Simulation summary

Task: estimate the r2SCAN+rVV10 result for Ba3Se2S (Immm) (remark: without LO-TO splitting).
Answer: highest-frequency Γ mode without LO–TO splitting 183 cm^-1

Task: estimate the DFT (r2SCAN) result for Ni₂Zn₃Ge (No. 227).
Answer: electron–phonon coupling constant λ 0.33, partial λ of the lowest three phonon branches relative to λ_tot 9 %, superconducting critical temperature T_c 0.00 K, anisotropic superconducting transition temperature 0.00 K, renormalized Sommerfeld coefficient γ_0(1 + λ_ep) 5.7 mJ/(K² mol of formula units) and DOS at E_F summed over both spin channels 0.31 per eV per atom